Crystal; Symmetry; Case; Method; Remark; Result
a-SiO2 with a surface OH coverage of 4.1 per nm²; -; "reaction BuNH2 → C4H10N* + H* (by N-H scission, opening one of the surface's Si-O bonds; BuNH2 = butylamine), 1.45 nm² periodic slab model"; r²SCAN+rVV10; "not checked against measurements; one patch of a glass that a learned potential made; the slab has a lower form"; E(adsorbed products) − E(separated reactants) -0.61 eV
O-covered Mo(110) (0.50 ML, threefold sites, 2×1); -; "C atom (in C5MoO5; bonded to O and Mo; one of 3 alike) of reacted Mo(CO)6 (split into C5MoO5 (on Mo and O) and CO (on Mo)), surface coverage 0.89 nm⁻²"; r²SCAN ΔSCF on r²SCAN+rVV10 geometries; "its lab check passed, but had no case like this; other products may be lower"; C 1s core-electron binding energy (CEBE) from EF on a scale anchored to one measured line 285.98 eV
electron-induced dipolar dissociation of gaseous CH2Cl into Cl⁻ and CH2⁺; -; -; B2GP-PLYP-D3(BJ)//ωB97X-D3(BJ); not checked against measurements; thermochemical threshold at 0 K 10.73 eV
dimerized Si(100) (2×1) with a monolayer of F, one on each dimer atom; -; reacted GaMe3 (split into C2H6Ga (on Si) and CH3 (on Si)), surface coverage 0.85 nm⁻²; r²SCAN on r²SCAN+rVV10 geometries; other products may be lower; adsorbate-induced vacuum level shift relative to the adsorbate-free surface -0.77 eV
clean (001) face of TiSi2 in the C54 structure; -; C atom (bonded to 3 H and S) of intact adsorbed MeSH, surface coverage 0.64 nm⁻²; r²SCAN on r²SCAN+rVV10 geometries; "the thin slab distorts; the surface is metastable, as it has a lower form"; "ground-state Bader charge of C -0.17 e; Bader charge on core-ionised C, counting the hole's positive charge -1.12 e; change in adsorbate Bader electron population from the ground state to the core-hole state (overestimates electron transfer) 0.65"
3C-SiC; F-43m; Mo-on-Si substitution (Mo_Si), charge state +2; DFT (r2SCAN); -; onsite force constant Φii of the molybdenum atom along any direction 33.8 eV/Å²
Ru; P63/mmc; substrate-free layer, 0.64 nm thick, parallel to the (0001) plane, 3 layers of atoms, upper face decorated with ordered nitrogen adatoms (7.9 nm⁻²), J ∥ [1-100], T = 300 K; DFT (r2SCAN); not checked against measurements; "width-normalised ballistic conductance for a chemical potential shift of -0.2 eV 11.5 G₀/nm; width-normalised ballistic conductance for a chemical potential shift of -0.1 eV 12.5 G₀/nm; width-normalised ballistic conductance for a chemical potential shift of +0.1 eV 11.9 G₀/nm; width-normalised ballistic conductance for a chemical potential shift of +0.2 eV 11.7 G₀/nm"
germanium-alloyed rutile TiO2 containing 1 Ge in place of Ti per 8 formula units; -; stress-free, space group C2/m, the ideal rutile cell's axes a ≤ b; DFT (PBEsol); the same calculation in PBEsol on the r2SCAN+rVV10 structure missed its lab check; "aa component of the electronic dielectric tensor 6.76; clamped-ion permittivity along the b axis 6.76; cc component of the high-frequency dielectric tensor ε∞ 8.14"